Simulation summary

NiO (100)/cubic CdS (100) stack by r2SCAN+rVV10 with HSE06 band edges -> valence band offset (NiO relative to CdS) 0.120 eV, conduction band offset (NiO relative to CdS) 2.64 eV
CaF₂ (111)/hexagonal GaN (0001)A stack by r2SCAN+rVV10 with HSE06 band edges -> valence band offset (CaF₂ relative to GaN) -3.58 eV, conduction band offset (CaF₂ relative to GaN) 2.71 eV
Pbcn MgNb2O6(100) on P63mc GaN(11-20) by r2SCAN+rVV10 with HSE06 band edges -> valence band offset (MgNb₂O₆ relative to GaN) -2.04 eV, conduction band offset (MgNb₂O₆ relative to GaN) -0.0601 eV
CuAlS₂ (101)/BAs (110) stack by r2SCAN+rVV10 with HSE06 band edges -> valence band offset (CuAlS₂ relative to BAs) -1.03 eV, conduction band offset (CuAlS₂ relative to BAs) 0.352 eV
KH (110)/Ge (110) stack, coincidence cell 3 by r2SCAN+rVV10 with HSE06 band edges -> valence band offset (KH relative to Ge) -3.86 eV, conduction band offset (KH relative to Ge) -0.0204 eV
F-43m AlSb(110) on Pmc21 ScAlN2(110) [wurtzite (10-10)] by r2SCAN+rVV10 with HSE06 band edges -> valence band offset (AlSb relative to ScAlN₂) 2.43 eV, conduction band offset (AlSb relative to ScAlN₂) -0.221 eV
Bi₂TeO₆ (010)/GaP (100) stack by r2SCAN+rVV10 with HSE06 band edges -> valence band offset (Bi₂TeO₆ relative to GaP) -0.919 eV, conduction band offset (Bi₂TeO₆ relative to GaP) -0.166 eV
SmSF (001)/ZnO (11-20) stack by r2SCAN+rVV10 with HSE06 band edges (remark: 4f levels left out) -> valence band offset (SmSF relative to ZnO) 0.801 eV, conduction band offset (SmSF relative to ZnO) 0.317 eV